First-principles data

| Formula | Space group | System | Functional | Remark | Result | experiment |
|---|---|---|---|---|---|---|
| intermetallic La2Pd2ZnSn | Pc | - | PET-OMAD-S (machine-learned potential) | - | V/N 23.0 A^3/atom | - |
| intermetallic PdNi | R-3m | cell parameters taken from CoNi | PBEsol | - | mean distance to the closest neighbouring atom 2.440 Å; avg. NN distance at the Pd site (12 neighbors) 2.447 Å | - |
| intermetallic Ti2NbMo3 | Cmmm | +2.4% (001) biaxial strain | PBEsol | - | V/N 16.0 A^3/atom | - |
| intermetallic EuAgBi | P63/mmc | +3% (0001) biaxial strain | LDA | doubtful | electronic DOS in a window of about ±0.2 eV centered on the Fermi energy 0.581 states/eV per atom; degree of spin polarisation around EF 72.83 % | - |
| ordered InP0.8As0.2 | Imm2 | - | PBE+D3(BJ) | - | formation energy -0.22 eV/atom | - |
| intermetallic Mg2PdZn | P4/mmm | - | PBE | doubtful | average electron speed at the Fermi level 9.586 10⁵ m/s | - |
| tantalum vanadium oxide Ta3VO10 | Pm | (001)-plane biaxial strain: +1.6%, cell clamped out of plane | PBEsol | - | mean distance to the closest neighbouring atom 1.855 Å; minimum distance from Ta to its nearest neighbors 1.849 Å; first-shell Ta bond distance (max.) 2.240 Å | - |
| cubic LaAlO3 | - | - | PBE | doubtful | harmonic average of the effective mass of holes over crystal directions 0.920 mₑ | - |
| PbSeO3 | - | freestanding sheet, -0.75% in-plane biaxial strain | PBEsol | - | harmonic average of the effective mass of holes over crystal directions 2.280 mₑ | - |
| hafnium molybdenum carbide Hf2Mo2C3 | R3m | +3% (11-20) biaxial strain | PW91 | - | calculated Eg 0.00 eV | - |
| Co | Fm-3m | - | PBE | - | K0 217 GPa | bulk modulus 187 GPa (fcc) |
| corundum-type Mg4Ta2O9 | P-3c1 | +2.4% biaxial strain in the (11-20) plane | PBEsol | - | calculated direct band gap 4.231 eV | - |
| Ga2Al4N3Sb3 | P3m1 | - | r2SCAN+rVV10 | - | V/N 17.5 A^3/atom | - |
| AsI3 | R-3 | at 1.5 GPa | r2SCAN | - | calculated Eg 2.10 eV | AsI3 (R-3) at ambient pressure: band gap 2.08 eV (293 K, indirect, optical absorption) |
| Pt3Pd4NiSi8 | Pm | at 12 GPa | LDA | - | first-shell Ni bond distance (max.) 2.415 Å; relative volume change -5.364 % | - |
| Ta3Ga2 | P4/mbm | +1% biaxial strain in the (110) plane | PBE | - | calculated Eg 0.00 eV | - |
| ordered In0.5Sc0.25Al0.25N | R3m | -0.5% (0001) biaxial strain | PBEsol | - | calculated direct band gap 1.653 eV | - |
| molybdenum rhenium sulfide MoReS4 | - | freestanding sheet, +3% in-plane biaxial strain | LDA | - | work function φ 4.56 eV | - |
| CuAu-ordered Ga2AsSb | P-4m2 | - | SevenNet-l3i5 (machine-learned potential) | - | K0 48 GPa | - |
| BN | - | freestanding sheet, +0.8% in-plane biaxial strain | r2SCAN | - | electron affinity (EA) 0.81 eV | - |
| zinc tin oxide ZnSnO3 | R3c | (0001)-plane biaxial strain: +3%, cell clamped out of plane | PBE+D3(BJ) | - | CBM effective mass 0.15 mₑ | - |
| barium ruthenium tin oxide Ba2RuSnO6 | P4/mmm | -0.5% (001) biaxial strain | MACE-MPA-0 (machine-learned potential) | - | V/N 14.0 A^3/atom | - |
| TeSe2 | P43212 | +2% biaxial strain in the (110) plane, other dimensions held | PBE | - | CBM effective mass 0.27 mₑ | - |
| ordered CdSe0.5Te0.5 | P3m1 | - | SevenNet-0 (machine-learned potential) | without LO-TO splitting | highest optical phonon frequency at Γ 158 cm⁻¹ | - |